First-principles data

amorphous SiO2 with free OH (rearranged, 5.5 HCl adsorbed per nm²), 1.45 nm² cell
functional: r2SCAN+rVV10
remark: a rebuilt layer, which a real surface needn't reach; one patch of a glass that a learned potential made
post-modification mean Bader charge of surface O bound to 1 added H: -1.48 e
initial mean bond distance to back-bonded Si neighbours, intact bonds, for surface O that takes up 1 added H: 1.631 angstrom
mean d(O–Si) of intact back bonds, post-modification, surface O with 1 added H: 1.625 angstrom